r2SCAN+U gives Cr2BiSbO8 (Cmmm, No. 65) a pressure derivative of the band gap of 15.0 meV/GPa, a theoretical band gap volume deformation potential of -3.05 eV, a theoretical change in the smallest direct energy gap per unit volumetric strain of -2.96 eV, a d ln M/d ln V of 0.17 and a bulk modulus (K) of 204 GPa.